* RbAuI2Br2 in P21/c: r²SCAN+rVV10 electron band mass 2.58 m_e
* CaSn$_2$O$_5$ in Cmcm, orthorhombic: r²SCAN electron band mass 0.31 m_e
* TlCuO in Cmcm, orthorhombic: r²SCAN electron band mass 0.22 m_e
* SrZnGaP2 in R-3m: r²SCAN electron band mass 0.37 m_e
* Li$_2$ThN$_2$ in P$\bar{3}$, trigonal: r²SCAN+rVV10 electron band mass 1.45 m_e
* CsCdIBr$_2$ in P4/mmm, tetragonal: r²SCAN+rVV10 electron band mass 0.17 m_e
* TlBiS$_2$ in R3m, rhombohedral: r²SCAN+rVV10 electron band mass 0.21 m_e
* Cu$_2$MgGeSe$_4$ in Pmn2$_1$, orthorhombic: r²SCAN+rVV10 electron band mass 0.14 m_e
* NiAs-type MnSe in P63/mmc: r²SCAN+rVV10 electron band mass 0.84 m_e
* Zn$_3$Te$_2$I$_2$ in P$\bar{4}$m2, tetragonal: r²SCAN+D4 electron band mass 0.20 m_e
* CaCd$_2$TeO$_6$ in P2$_1$/c, monoclinic: r²SCAN electron band mass 0.31 m_e
* perovskite SmMnO$_3$: r²SCAN electron band mass 1.38 m_e
* PbS in C2/m, monoclinic: r²SCAN electron band mass 0.39 m_e [expt.: PbS (Fm-3m): electron mass = 0.1 m_e]
* GaSe in P2/m, monoclinic: r²SCAN+rVV10 electron band mass 0.36 m_e [expt.: GaSe (phase not stated): electron mass = 1.6 m_e (along c, indirect-gap conduction band minimum)]
* NaBeP in P4/nmm, tetragonal: r²SCAN electron band mass 0.47 m_e
* K$_2$AgSbS$_3$ in P2$_1$3, cubic: r²SCAN electron band mass 1.54 m_e